{"compound": "HfO₂", "space_group": "Pca2₁", "system": "substitutional F on the O site (F_O), O site with 3 Hf ligands, mean bond length 2.10 Å, net spin moment 0 μB when the charge is +1 and 1 μB when it is 0", "method": "HISS", "remark": "one charge is never the lowest (negative U); from an extrapolated curve; such barriers missed their lab check, and real ones can be far lower", "classical barrier to electron trapping by the defect in charge state +1, from configuration-coordinate curves [eV]": 0.06, "non-radiative electron-capture barrier by Marcus theory, starting from charge state +1 [eV]": 0.08}
{"compound": "beta-N₄Si₃", "system": "substitutional vanadium on the Si site, net magnetization 0 μB (q = +1), 1 μB (q = 0)", "method": "DFT-r2SCAN", "remark": "such barriers missed their lab check, and real ones can be far lower", "ΔEb for hole capture, q = 0 (classical, from potential energy curves along the configuration coordinate) [eV]": 0.04, "activation barrier for capture of a hole at charge 0, Marcus model [eV]": 0.04}
{"compound": "4H-CSi", "system": "substitutional Co on the Si site (Co_Si), at the h site of Si, total magnetic moment 4 μ_B for q = -1 and 3 μ_B for q = -2", "method": "DFT-r2SCAN", "remark": "the spin is unsure; such barriers missed their lab check, and real ones can be far lower", "classical barrier to electron trapping by the defect in charge state -1, from configuration-coordinate curves [eV]": 0.66, "non-radiative electron-capture barrier by Marcus theory, starting from charge state -1 [eV]": 0.62, "ΔEb for hole capture, q = -2 (classical, from potential energy curves along the configuration coordinate) [eV]": 2.42, "activation barrier for capture of a hole at charge -2, Marcus model [eV]": 2.34}